DFT results

[HISS] monoclinic hafnium oxide (No. 14), Hf-site vacancy complexed with a H interstitial, M_tot = 1 μ_B at q = 0, M_tot = 0 μ_B at q = -1: ΔQ (0/-1) = 3.49 amu^½ Å, largest atomic displacement between the 0 and -1 charge states = 0.18 Å
[DFT-r2SCAN] 4H-silicon carbide, C antisite on the Si site complexed with substitutional F on the C site, on the hexagonal site of Si and the quasi-cubic site of C, magnetic moment 0 μB at charge +3 and 1 μB at charge +2, metastable configuration at charge +3: ΔQ (+3/+2) = 0.61 amu^½ Å, largest atomic displacement between the +3 and +2 charge states = 0.06 Å
[DFT-r2SCAN] diamond cubic silicon, Au at a substitutional site complexed with S at a substitutional site, M_tot = 2 μ_B at q = +1, M_tot = 1 μ_B at q = 0 (remark: the spin is unsure): ΔQ (+1/0) = 2.27 amu^½ Å, largest atomic displacement between the +1 and 0 charge states = 0.12 Å
[DFT-HSE06] rutile TiO2 (P42/mnm), Ta on Ti's site, net spin 0 μB at charge +1 and 1 μB at charge 0 (remark: depends on the cell's size): ΔQ (+1/0) = 1.63 amu^½ Å, largest atomic displacement between the +1 and 0 charge states = 0.09 Å
[DD-r2SCAN] beta-silicon nitride, substitutional B on the Si site complexed with substitutional C on the Si site, net magnetization 1 μB (q = 0), 0 μB (q = -1), metastable geometry for q = 0 (remark: the pair isn't bound at some charges): ΔQ (0/-1) = 1.16 amu^½ Å, largest atomic displacement between the 0 and -1 charge states = 0.13 Å
[DFT-r2SCAN] alpha-quartz silica (No. 154), B interstitial, net magnetization 1 μB (q = 0), 0 μB (q = -1), metastable geometry for q = -1 (remark: one charge is never the lowest (negative U)): ΔQ (0/-1) = 6.74 amu^½ Å, largest atomic displacement between the 0 and -1 charge states = 0.73 Å
[DFT-HSE06] monoclinic gallium oxide, substitutional Se on the O site, O site, CN = 3 (Ga), d_avg = 1.91 Å, M = 0 μB (q = +2), 1 μB (q = +1) (remark: one charge is never the lowest (negative U)): ΔQ (+2/+1) = 4.22 amu^½ Å, largest atomic displacement between the +2 and +1 charge states = 0.60 Å
[HISS] rutile germanium dioxide, substitutional Tc on the Ge site, M_tot = 1 μ_B at q = +2, M_tot = 2 μ_B at q = +1: ΔQ (+2/+1) = 1.08 amu^½ Å, largest atomic displacement between the +2 and +1 charge states = 0.08 Å
[DFT-HSE06] alpha-germanium, Si at a substitutional site complexed with a H interstitial, M_tot = 0 μ_B at q = +1, M_tot = 1 μ_B at q = 0 (remark: one charge is never the lowest (negative U)): ΔQ (+1/0) = 1.15 amu^½ Å, largest atomic displacement between the +1 and 0 charge states = 0.04 Å
[DFT-HSE06] oxygen vacancy near the SiO2/Si(111) interface, site in the amorphous SiO2 film, 4.5 Å off interface 1, CN = 2 (Si) (remark: one site in one model; one charge is only metastable; this method missed its lab check; includes rebonding): ΔQ (+2/0) = 11.9 amu^½ Å
[DFT-r2SCAN] c-boron nitride, substitutional Co on the B site, M_tot = 2 μ_B at q = 0, M_tot = 3 μ_B at q = -1: ΔQ (0/-1) = 0.57 amu^½ Å, largest atomic displacement between the 0 and -1 charge states = 0.06 Å
[DFT-HSE06] oxygen interstitial near the heterointerface of an amorphous Al2O3 film on amorphous SiO2, in amorphous Al2O3, 4.7 Å away from interface 1, relaxed coordination 2 × Al + 1 × O in charge state +1 and 3 × Al in charge state -2 (remark: one site in one model; includes a wider rearrangement of the stack; the defect moves or rebonds away from this site; not converged with the cell's size; its depth differs with its charge; this method missed its lab check; includes rebonding): ΔQ (0/-2) = 12.0 amu^½ Å
[HSE06+D3(BJ)] O vacancy near the interface of an amorphous HfO2 layer on a MoS2 monolayer, site in the amorphous HfO2 film, 6.1 Å off interface 2, CN = 3 (Hf) (remark: one site in one model; one charge is only metastable; not converged with the cell's size; a lower structure may be missing; this method missed its lab check; includes rebonding): ΔQ (+2/0) = 20.7 amu^½ Å
[HISS] HZO (No. 7), substitutional Ag on the Hf site, M_tot = 1 μ_B at q = -2, M_tot = 0 μ_B at q = -3: ΔQ (-2/-3) = 2.11 amu^½ Å, largest atomic displacement between the -2 and -3 charge states = 0.18 Å
[DFT-HSE06] P vacancy point defect near the junction of GaAs(001) and In0.5Ga0.5P lattice-coherent with it in the plane, d_int = 0.7 Å in In0.5Ga0.5P (interface #1), 1NN shell: 3 Ga, 1 In (remark: one site in one model; one charge is only metastable; includes a wider rearrangement of the stack; not converged with the cell's size; this method missed its lab check; includes rebonding): ΔQ (-1/-3) = 10.0 amu^½ Å
[DFT-HSE06] wurtzite aluminum nitride (No. 186), substitutional Pd on the Al site, M_tot = 1 μ_B at q = -2, M_tot = 0 μ_B at q = -3: ΔQ (-2/-3) = 4.14 amu^½ Å, largest atomic displacement between the -2 and -3 charge states = 0.35 Å